Calculated properties

compound, case, method, remark, result
"O atom transfer from adsorbed CH3O to the Al-terminated θ-CuAl2(001) surface, leaving CH3*", -, r2SCAN+rVV10//rev-vdW-DF2, the same calculation in rev-vdW-DF2 missed its lab check, Ea from the adsorbed reactant 1.16 eV
CH3CO* dissociation to CH3C* + O* on the CoSi2(110) surface exposing both Co and Si, -, rev-vdW-DF2, -, "carbon-oxygen distance in the activated complex (bond being broken) 1.73 Å; rigid-slab imaginary frequency at the first-order saddle point, given as a positive number 318 1/cm; q_Bader(ads) at the TS -1.82 e; zero-point vibrational energy correction to the forward reaction barrier -0.06 eV"
gas-phase ion-pair formation e⁻ + AlMe2(acac) → AlMe2⁺ + acac⁻ + e⁻, acac: acetylacetonato, B2GP-PLYP-D3(BJ)//ωB97X-D3(BJ), not checked against measurements, "Eth (thermochemical, 0 K) 9.31 eV"
rhombohedral InGaZnO4 (R3m) with Sn substituting for 11.1% of the Zn (1.4×10²¹ dopants per cm³), "Ga and Zn occupying separate layers, ordered neutral dopants, lattice vectors from the r2SCAN-relaxed undoped crystal", r²SCAN, not checked against measurements, mean lattice strain Δa/a on cell relaxation 0.589 %; strain along the c axis if the cell were allowed to relax 1.099 %; relative change in lattice parameter perpendicular to c at zero stress 0.335 %; doping-induced linear strain coefficient β (ε = βN) 4.32 Å³; computed shift in band-gap energy when only the dopants' lattice strain is included -0.081 eV
reaction Al(CH3)3* → Al(CH3)2* + CH3* on Al/Ni-terminated NiAl(110) precovered with 8.5 CO per nm², cell cross-section 0.94 nm^2, rev-vdW-DF2, this method puts whole depositions too far uphill; it may split as it lands, reaction energy with each species adsorbed separately -0.08 eV
amorphous Al2O3 sandwiched between TaN(001) electrodes with 4.8 additional O atoms/nm², Al atom (bonded to 6 O at 1.88 to 2.05 Å; 3.9 Å into the amorphous Al2O3 from the electrode's outer plane) in a stack, PBEsol ΔSCF on r2SCAN geometries, "atoms' shifts narrowly missed their lab check; one small model of the interface; the stack has a lower, rebuilt form; the oxide's binding energies are probably too high", "Al 2p BE (vs. EF, calibrated to one measured line) 75.55 eV"
H interstitial close to the Ge(001)/GeO2 interface, "6.3 Å into Ge from interface 1, 2 Ge bonds at q = +1, 1 Ge bonds at q = -1", HSE, one site in one model; this method missed its lab check, "isotropic part of the 73Ge hyperfine tensor at the atom with the largest spin, charge state 0 -109.6 MHz"
gaseous RhCp(CNMe)⁺, cation of: (cyclopentadienyl)(methyl isocyanide)rhodium, ωB97M-V//ωB97X-D3(BJ), -, multiplicity of the electronic ground state 2